crystal & symmetry & system & method & remark & result \\
\hline
SiO2/Si0.75Ge0.25(110) strained to Si & - & O atom (bonded to 2 Si at 1.64 Å with an angle of 149°; 2.5 Å from the defect's centre; 2.9 Å into the amorphous SiO2 from the interface) at an O vacancy (charge 0; 0.9 Å into the amorphous SiO2 from the interface) in a stack & r2SCAN ΔSCF on HSE06 geometries & atoms' shifts narrowly missed their lab check; one small model of the interface & core-level shift (CLS) of O 1s from its mean binding energy inside the pristine (defect-free) amorphous SiO2 -0.42 eV \\
non-crystalline InGaZnO4 carrying 6.9 OH per nm² of surface & - & O atom (in Cl4HOSi2; bonded to H and Si; donating an H bond to O) of the adsorbed product of the step O-Si(SiCl3)Cl2* + H2O → O-Si(SiCl3)Cl(OH)* + HCl (earlier: Si2Cl6 binds at O-H and loses Cl as HCl; SiCl3 = trichlorosilyl), surface coverage 0.86 nm⁻² & PBEsol ΔSCF on r2SCAN+rVV10 geometries & not checked against measurements; one small patch, and a learned potential made the glass; the surface is metastable, as it has a lower form; the product may have lower forms & O 1s BE shift from O with 2 bonded H neighbors in H2O vapor -3.19 eV \\
rutile GeO2 & P42/mnm & Hf on Ge's site, charge 0, atom: O with 2 Ge at 1.86 to 1.87 Å and 1 Hf at 2.03 Å, 2.0 Å from the defect & r2SCAN ΔSCF & such values missed their lab check & O 1s binding energy shift with respect to the pristine bulk -0.29 eV; initial-state component of the oxygen 1s XPS chemical shift, referenced to the defect-free host -0.36 eV; ΔEB(O 1s) due to final-state effects (vs. the pristine host) 0.07 eV \\
amorphous SiO2 after drying, with 1.4 free OH/nm² and exposed, strained Si centers & - & O atom (bonded to C, and to Si of the surface) of intact adsorbed acetic acid, surface coverage 0.69 nm⁻² & HSE06 ΔSCF on r2SCAN+rVV10 geometries & not checked against measurements; one small patch, and a learned potential made the glass; the surface is metastable, as it has a lower form; at best metastable, as a reacted form is lower & O 1s BE shift (reference: O attached to C in AcOH vapor) 1.89 eV \\